With rev-vdW-DF2//r²SCAN+rVV10, we obtain for the reaction Co(CH3)* + Cl* → Co vacancy + CoCl(CH3)(g) at a top Co atom (originally bonded to 5 Cl) on CoCl2(10-14) (1.49 nm² supercell) (remark: not checked against measurements; another spin state is close in energy) an energy cost of releasing the etch product from the surface into the gas phase of 1.67 eV. With r²SCAN+rVV10, we obtain for HfO2:Gd (6.25 cat%) in the monoclinic P21/c phase with compensating V_O on 1.56% of sites (polar-phase (111) in-plane lattice, ε∥ = 0%, this phase in its lowest-energy epitaxial orientation, single quasirandom Hf30Gd2O63 supercell) (remark: not checked against measurements; the monoclinic phase is strongly distorted) a pseudocubic short-axis length of 5.082 angstrom, a second-longest pseudocubic lattice parameter of 5.176 angstrom and a longest edge of the pseudocubic cell of 5.375 angstrom.